Task: estimate the HSE12 result for the scandium gallium aluminum nitride Sc<sub>2</sub>GaAlN<sub>4</sub> [P4/mmm] (3 GPa).
Answer: computed minimum direct band gap 2.284 eV

Q: What does DFT (PBEsol) give for Al<sub>2</sub>GeN<sub>4</sub>Zn [I-42m]?
A: The computed minimum direct band gap is 2.806 eV.

Q: What does M06-SX give for the potassium tin antimonide KSnSb [P3m1] (lattice parameters set to RbSnSb values)?
A: The computed minimum direct band gap is 0.642 eV.

Q: What does DD-r2SCANH give for the cadmium mercury indium fluoride CdHgIn<sub>2</sub>F<sub>10</sub> [P-1] (lattice parameters set to ZnHgIn<sub>2</sub>F<sub>10</sub> values)?
A: The computed minimum direct band gap is 6.943 eV.